DFT results

We ran mTASK on Ag2HfCl6 (P-31m, No. 162) (remark: doubtful) and found that its directionally averaged hole effective mass (harmonic mean) is 2.400 m₀. We ran PBEsol on the (100) surface plane of Sc6RuCo (I4/mmm, No. 139) (11.1 Å film) and found that its average DOS within approximately ±0.2 eV of the Fermi level is 1.335 states/eV per atom, its spin polarisation near the Fermi level is 12.35 % and its max. atomic spin moment m_s is 0.379 Bohr magnetons. When Au2Ag7Ga2 (C2/m, No. 12) is calculated with HISS, the average DOS within approximately ±0.4 eV of the Fermi level is 0.219 states/eV per atom. When a neutral yttrium-site vacancy in Y6In2NO (Fm-3m, No. 225) (40-atom cell, from the pure elements) is calculated with r2SCAN, the formation enthalpy is 1.33 eV. When pyrite-type PbO2 (Pa-3, No. 205) is calculated with r2SCAN, the cell length a is 5.366 angstrom. We ran r2SCAN+rVV10 on the (10-11) surface of V6Fe7 (R-3m) (11.8 Å film) (remark: doubtful) and found that its workfunction is 4.10 eV. We ran r2SCAN on TiTaN (P4/nmm, No. 129) and found that its average DOS within approximately ±0.4 eV of the Fermi level is 0.458 states/eV per atom. We ran MACE-MPA-0+D3(BJ) (machine-learned potential) on MgPbBr4 (P2/m, No. 10) and found that its cell volume per atom is 31.4 Å3/atom. We ran rev-vdW-DF2 on a neutral I vacancy (site 2 of 3) in N2H3I3 (P21/m) (32-atom cell) and found that its M_tot per cell is 0.999 Bohr magnetons and its max. atomic spin moment m_s is 0.417 Bohr magnetons. We ran AM05 on a cesium dopant on a barium site (site 1 of 2) in BaTiO3 (C2221, No. 20) (1 in 6) and found that its M_tot per cell is 0.998 Bohr magnetons and its max. atomic spin moment m_s is 0.548 Bohr magnetons. When the (11-20) surface plane of RaPbTeO6 (P312, No. 149) (11.0 Å film) is calculated with HSE06, the E_surf is 0.84 J/m2. When a neutral tellurium antisite on the selenium site (site 1 of 2) in Zn3Se2Te (P3m1, No. 156) (24-atom cell) is calculated with LDA, the theoretical largest energy gap near the Fermi level is 0.457 eV and the theoretical E_gap (HOMO-LUMO) is 0.457 eV. We ran OFR2 on a neutral tantalum antisite on the iridium site (next to 12 Ir) in TaIr7 (Fm-3m, No. 225) (32-atom cell, Ta-rich) (remark: doubtful: it includes the strain energy of another functional's geometry) and found that its formation enthalpy is -2.88 eV. When Au3Sn2Sb2 (P-1, No. 2) is calculated with PET-MAD-S 1.6 (machine-learned potential), the cell volume per atom is 24.4 Å3/atom. When the (100) surface of Ir3CuZn4 (I4/mmm) (10.5 Å film) is calculated with r2SCAN, the E_surf is 1.81 J/m2. When a neutral silver antisite on the zinc site (next to 11 Zn) in HfAgZn14 (Amm2, No. 38) (32-atom cell) is calculated with r2SCAN, the average DOS within approximately ±0.4 eV of the Fermi level is 0.279 states/eV per atom. We ran SCAN on a lead dopant on a tantalum site (3-fold site) in Ba5Ta4O15 (P-3m1, No. 164) (1 in 4) and found that its theoretical largest energy gap near the Fermi level is 2.047 eV and its theoretical E_gap (HOMO-LUMO) is 0.000 eV. Experimentally, Ba5Ta4O15 (P-3m1) has an optical gap of 4.06 eV (undoped). We ran HSE06 on KNaBi2Ti4O12 (Amm2) and found that its theoretical largest energy gap near the Fermi level is 3.922 eV and its theoretical E_gap (HOMO-LUMO) is 3.922 eV. When Au substituting for Cu in Cu2CdGeTe4 (I-42m) (1 in 8) is calculated with PBE0, the theoretical E_gap (HOMO-LUMO) is 1.099 eV. When Y2Ge2Bi (P4/mbm, No. 127) is calculated with HSE12s, the average DOS within approximately ±0.4 eV of the Fermi level is 0.455 states/eV per atom. We ran rSCAN on a neutral iodine-site vacancy (site 2 of 3) in ordered K0.2Na0.8I (Immm, No. 71) (30-atom cell) and found that its M_tot per cell is 1 Bohr magnetons and its max. atomic spin moment m_s is 0.015 Bohr magnetons. We ran HSE06 on the (100) surface plane of ordered In0.4Al0.6Sb (I-4m2, No. 119) (6.7 Å film) and found that its ionization potential is 5.08 eV. We ran HSE06 on a neutral Pt vacancy in ScRhPt2 (P4/mmm) (32-atom cell, from the pure elements) (remark: doubtful: it includes the strain energy of another functional's geometry) and found that its formation enthalpy is 2.75 eV. We ran r2SCAN on a phosphorus dopant on a carbon site (site 2 of 5) in ordered Sn0.2Si0.8C (Cm, No. 8) (1 in 15) and found that its cell length a is 10.61 angstrom, its b lattice parameter is 3.211 angstrom, its c-axis length is 7.896 angstrom, its mean dopant–neighbour distance over the 4 closest atoms is 2.247 angstrom and its volumetric strain based on volume per atom is 3.746 %. We ran r2SCAN+SOC on the (10-10) surface plane of ScPd2Sn (P63/mmc, No. 194) (7.7 Å film) and found that its average DOS within approximately ±0.2 eV of the Fermi level is 0.682 states/eV per atom. We ran HSE06 on the (100) surface plane of Fr2WOCl5 (I4mm, No. 107) (14.3 Å film) and found that its average DOS within approximately ±0.2 eV of the Fermi level is 0.508 states/eV per atom. When the (001) surface plane of CaIrGa4 (Pmma, No. 51) (20.7 Å film) is calculated with PBEsol, the average DOS within approximately ±0.2 eV of the Fermi level is 0.349 states/eV per atom. When a neutral Ca interstitial in Ca2Au4InAl3 (P-4m2) (30-atom cell, from the pure elements) is calculated with HSE06 (remark: doubtful: it includes the strain energy of another functional's geometry), the formation enthalpy is 2.21 eV. When a lead dopant on an antimony site in Mg2Pt5Sb (Pbam, No. 55) (1 in 4) is calculated with r2SCAN, the average DOS within approximately ±0.4 eV of the Fermi level is 0.314 states/eV per atom. When a nitrogen dopant on an oxygen site in Ba3InO (Pm-3m, No. 221) (12.5% N) is calculated with r2SCAN+D3(BJ)-ATM, the average DOS within approximately ±0.4 eV of the Fermi level is 0.770 states/eV per atom. We ran PET-MAD-S 1.6 (machine-learned potential) on Ra2CaWO6 (Fm-3m, No. 225) and found that its cell volume per atom is 15.7 Å3/atom. We ran r2SCAN on KRhSe2 (R-3m, No. 166) and found that its cell length a is 3.854 angstrom and its c-axis length is 21.35 angstrom.